We ran r²SCAN on Ba3 O21 Ta2 Ti6 [P63/mcm] and found that its γ at τ_max is 14 % and its τ_ideal on (001) along [100] is 9.8 GPa.
When LiTa12O12 [Im-3m] is calculated with r²SCAN, the γ at τ_max is 28 % and the τ_ideal on (001) along [100] is 30.6 GPa.